IrIn (space group C2/m), (100) surface, 12.0 Å film
functional: GGA-PBEsol
work function: 4.13 eV